crystal & space group & system & expt. & theory & result \\
\hline
SrAuCl & P4/nmm & - & - & r2SCAN+rVV10 & D$_{calc}$ 6.45 g/cm³; crystal binding energy relative to isolated atoms 3.92 eV atom⁻¹ \\
Cs$_{2}$SbBr$_{6}$ & R-3m & - & - & DFT (r2SCAN) & D$_{calc}$ 4.34 g/cm³; energy relative to competing phases 15 meV atom⁻¹; crystal binding energy relative to isolated atoms 2.62 eV atom⁻¹; total DOS at the Fermi energy 0.46 per eV per atom \\
Fe2ScF9 & P-3m1 & - & - & r2SCAN+U & D$_{calc}$ 3.02 g/cm³; energy relative to competing phases 12 meV atom⁻¹ \\
NaHfI$_{5}$ & C2 & - & - & DFT (r2SCAN) & D$_{calc}$ 4.80 g/cm³; energy relative to competing phases 25 meV atom⁻¹; crystal binding energy relative to isolated atoms 3.12 eV atom⁻¹ \\
KBCl$_{4}$ & Cc & - & - & DFT-PBE & D$_{calc}$ 1.80 g/cm³; energy relative to competing phases -34 meV atom⁻¹; crystal binding energy relative to isolated atoms 3.51 eV atom⁻¹ \\
OsTa$_{5}$Se$_{3}$ & Pmmn & - & - & r2SCAN+rVV10 & D$_{calc}$ 13.20 g/cm³; energy relative to competing phases 135 meV atom⁻¹; crystal binding energy relative to isolated atoms 7.01 eV atom⁻¹; total DOS at the Fermi energy 0.45 per eV per atom \\
Ca$_{2}$ZrO$_{4}$ & Pbam & - & - & DFT (r2SCAN) & D$_{calc}$ 4.22 g/cm³; energy relative to competing phases -7 meV atom⁻¹; crystal binding energy relative to isolated atoms 6.53 eV atom⁻¹ \\
CsC2N3 & R3 & no spin & - & DFT (r2SCAN) & D$_{calc}$ 3.52 g/cm³; crystal binding energy relative to isolated atoms 5.25 eV atom⁻¹ \\
CsAu$_{2}$As & R-3m & - & - & DFT (r2SCAN) & D$_{calc}$ 6.64 g/cm³; energy relative to competing phases -12 meV atom⁻¹; crystal binding energy relative to isolated atoms 3.02 eV atom⁻¹ \\
LiMnF$_{4}$ & P2$_{1}$/c & - & - & r2SCAN+rVV10 & D$_{calc}$ 3.58 g/cm³; energy relative to competing phases -19 meV atom⁻¹; crystal binding energy relative to isolated atoms 4.45 eV atom⁻¹ \\
EuB$_{2}$O$_{3}$F$_{2}$ & P321 & - & - & DFT (r2SCAN) & D$_{calc}$ 5.55 g/cm³; energy relative to competing phases 67 meV atom⁻¹; crystal binding energy relative to isolated atoms 6.17 eV atom⁻¹ \\
Rb$_{3}$OBr & Pm-3m & - & - & DFT (r2SCAN) & D$_{calc}$ 3.56 g/cm³; energy relative to competing phases 13 meV atom⁻¹; crystal binding energy relative to isolated atoms 2.71 eV atom⁻¹ \\
K$_{3}$BP$_{2}$ & P4$_{2}$/mnm & - & K3BP2 (monoclinic): density = 1.802 g/cm³ (single crystal, X-ray density) & DFT-PBE & D$_{calc}$ 1.62 g/cm³; energy relative to competing phases 85 meV atom⁻¹; crystal binding energy relative to isolated atoms 2.97 eV atom⁻¹ \\
WNiB$_{2}$ & Pnma & - & - & DFT (LDA) & D$_{calc}$ 12.41 g/cm³; total DOS at the Fermi energy 0.23 per eV per atom \\
Rb$_{2}$KVF$_{6}$ & P2$_{1}$/c & - & Rb2KVF6 (elpasolite, Fm-3m): density = 3.59 g/cm³ (powder) & r2SCAN+U & D$_{calc}$ 3.57 g/cm³; energy relative to competing phases -19 meV atom⁻¹ \\
antiperovskite Mn$_{3}$ZnN & - & - & - & DFT (r2SCAN) & D$_{calc}$ 6.62 g/cm³; energy relative to competing phases -34 meV atom⁻¹; crystal binding energy relative to isolated atoms 3.56 eV atom⁻¹; total DOS at the Fermi energy 0.37 per eV per atom \\
Mn2Ag & I4/mmm & - & - & DFT (r2SCAN) & D$_{calc}$ 7.68 g/cm³; energy relative to competing phases -30 meV atom⁻¹; crystal binding energy relative to isolated atoms 3.14 eV atom⁻¹; total DOS at the Fermi energy 0.24 per eV per atom \\
Sr$_{2}$Pt$_{13}$Au$_{4}$ & C2/m & - & - & DFT (r2SCAN) & D$_{calc}$ 17.06 g/cm³; energy relative to competing phases 38 meV atom⁻¹; crystal binding energy relative to isolated atoms 5.14 eV atom⁻¹; total DOS at the Fermi energy 0.62 per eV per atom \\
Ba2LaMoO6 & Fm-3m & - & - & DFT-PBE & D$_{calc}$ 6.17 g/cm³; energy relative to competing phases 35 meV atom⁻¹; crystal binding energy relative to isolated atoms 6.01 eV atom⁻¹; total DOS at the Fermi energy 0.38 per eV per atom \\
BiI3-type ErI$_{3}$ & - & - & density = 5.5 g/cm³ (hexagonal, 298 K) & rev-vdW-DF2 & D$_{calc}$ 5.55 g/cm³; energy relative to competing phases -210 meV atom⁻¹ \\
BaCo$_{2}$P$_{2}$ & I4/mmm & - & - & DFT (r2SCAN) & D$_{calc}$ 5.90 g/cm³; energy relative to competing phases -92 meV atom⁻¹; crystal binding energy relative to isolated atoms 4.51 eV atom⁻¹; total DOS at the Fermi energy 0.48 per eV per atom \\
YbAcBe$_{2}$Si$_{2}$ & P6$_{3}$/mmc & - & - & DFT (r2SCAN) & D$_{calc}$ 6.58 g/cm³; energy relative to competing phases 7 meV atom⁻¹; crystal binding energy relative to isolated atoms 4.24 eV atom⁻¹; total DOS at the Fermi energy 1.04 per eV per atom \\
PdSbSe & P2$_{1}$3 & - & density = 8.09 g/cm³ (milotaite, calculated from X-ray cell) & DFT-PBE & D$_{calc}$ 7.70 g/cm³; energy relative to competing phases -61 meV atom⁻¹; crystal binding energy relative to isolated atoms 3.42 eV atom⁻¹; total DOS at the Fermi energy 0.45 per eV per atom \\
Ac2Ni2O5 & P4/mmm & - & - & r2SCAN+U & D$_{calc}$ 8.92 g/cm³ \\